Calculated properties

Within r²SCAN, orthorhombic Ag1 Al2 Pd8 (space group Immm) is found to have an electrons per atom (filled shells, Pd 4d) of 9.4, a band centre from the Fermi level (filled shells, Pd 4d) of -2.56 eV, an electrons per atom (filled shells, Ag 4d) of 9.8, a band centre from the Fermi level (filled shells, Ag 4d) of -4.45 eV, an electrons per atom (filled shells, Al 3p) of 1.9 and a band centre from the Fermi level (filled shells, Al 3p) of -3.75 eV.